First-principles data

When the reaction F* + Hf(NMe2)4 → NMe2* + HfF(NMe2)3 (Hf(NMe2)4 = tetrakis(dimethylamido)hafnium) on amorphous Si3N4 with 4.3 F and 4.3 NH per nm² (1.16 nm² cell, gas at 10 Pa) is calculated with transition-state theory on rev-vdW-DF2//r2SCAN+rVV10 (remark: this method missed its lab check on sticking probabilities; its edge-sharing tetrahedra may be unusually reactive; one patch of a glass that a learned potential made; the slab has a lower form; with estimated vibrations), the log10 k_fwd (k_fwd in s⁻¹, adsorbed reactant) at 250 °C is 2.9.

When the band of the Hf-O stretch of O bonded to two Al and Hf (mixed with the skeletal bend at Al bonded to six O; Al-O stretch of O bonded to two Al and Hf; one mode per cell) at the reacting site before the step O-HfCl3* + H2O → O-HfCl2(OH)* + HCl (earlier: HfCl4 binds at O-H and loses Cl as HCl) on hydroxylated α-Al2O3(0001) surface with 15.3 bridging OH groups per nm² (computational cell 1.4 nm² in area) is calculated with r2SCAN+rVV10, the avg. bond length (stretching bonds) is 1.979 angstrom, the Cartesian interatomic force constant along the bond is 14.5 eV/Å² and the contribution of the assigned motion to the band is 34 %.